According to DFT-PBE, marcasite FeTe2 [Pnnm] (-2% uniaxial strain along [010]) has a min. optical phonon freq. at Γ (imag. as negative) of 111.7 cm⁻¹.
At the r2SCAN+D4 level, beta-gallium selenide shows a min. optical phonon freq. at Γ (imag. as negative) of 17.39 cm⁻¹.
At the SevenNet-l3i5 (machine-learned potential) level, Ni3NdC [Pm-3m] shows a min. optical phonon freq. at Γ (imag. as negative) of -116.0 cm⁻¹.
At the SevenNet-l3i5 (machine-learned potential) level, Nb5P6 [P63/mcm] shows a min. optical phonon freq. at Γ (imag. as negative) of -44.23 cm⁻¹.
At the vdW-DF-cx level, D03 LaMg3 shows a min. optical phonon freq. at Γ (imag. as negative) of 177.0 cm⁻¹.
At the DFT-PBEsol level, a two-dimensional structure of indium(I) bromide shows a min. optical phonon freq. at Γ (imag. as negative) of 30.55 cm⁻¹.
According to PET-OMat-S (machine-learned potential), In2NAs [R3m] ((0001)-plane biaxial strain: -3%, cell clamped out of plane) has a min. optical phonon freq. at Γ (imag. as negative) of 49.11 cm⁻¹.
At the PET-MAD-S 1.6 (machine-learned potential) level, Al4SbAs3 [P-43m] shows a min. optical phonon freq. at Γ (imag. as negative) of 86.71 cm⁻¹.
At the PET-MAD-S 1.6 (machine-learned potential) level, a sheet of NbS2 shows a min. optical phonon freq. at Γ (imag. as negative) of 165.2 cm⁻¹.
At the SevenNet-l3i5 (machine-learned potential) level, AgBa2Sb [Fm-3m] shows a min. optical phonon freq. at Γ (imag. as negative) of 55.28 cm⁻¹.
According to DFT (LDA), TiZrCa2O4S2 [I4mm] (lattice parameters set to Pb2ZrTiO4S2 values) has a min. optical phonon freq. at Γ (imag. as negative) of 138.1 cm⁻¹ and an ε∞ (isotropic average) of 5.470.
At the r2SCAN+D3(BJ) level, cadmium chloride [R-3m] (biaxial ε∥ = -1.5%, (0001) plane) shows a min. optical phonon freq. at Γ (imag. as negative) of 137.1 cm⁻¹.